Calculated properties

* Si2N2O (Cmc21), (010) surface, 8.3 Å film: LDA CBM depth below vacuum 3.62 eV
* aluminum trichloride, neutral Al vacancy defect (VAl) in a sheet, supercell of 32 atoms: PBEsol CBM depth below vacuum 6.69 eV
* TiGeO$_{4}$(001) (P2$_{1}$/c), 7.4 Å slab: HSE06 CBM depth below vacuum 4.15 eV
* SnPtS4 (P2/m), sheet, 2 layers: PBE+D3(BJ) CBM depth below vacuum 4.83 eV
* ordered Hf$_{0.5}$Zr$_{0.5}$O$_{2}$(100) (Pmmn), 7.1 Å slab: PBEsol CBM depth below vacuum 2.31 eV
* Al$_{2}$GaAs$_{3}$, film with its surfaces parallel to the (010) planes, film thickness ~12 Å, {110}-oriented with respect to the parent cubic axes: PW91 CBM depth below vacuum 4.12 eV
* Mg$_{6}$S$_{3}$Te$_{2}$Se(10$\bar{1}$0) (P31m), 12.8 Å slab: HSE06@PBE CBM depth below vacuum 3.15 eV
* YScN2 (P4/mmm), (110) surface, 7.1 Å film: WC CBM depth below vacuum 2.88 eV
* diamond-cubic germanium(110), slab thickness 10.1 Å, H-passivated: RPBE CBM depth below vacuum 3.82 eV
* zinc-blende CdTe (F-43m), (110) surface, 13.9 Å film: revPBE CBM depth below vacuum 3.76 eV; vs lab value: CdTe (cubic, F-43m): electron affinity 4.28 eV
* Pb4S2SeTe (R3m), (11-20) surface, 4.4 Å film: PBE CBM depth below vacuum 3.24 eV
* ordered Mg$_{0.5}$Zn$_{0.5}$Se(11$\bar{2}$0) (R3m), 16.6 Å slab: PBE CBM depth below vacuum 3.98 eV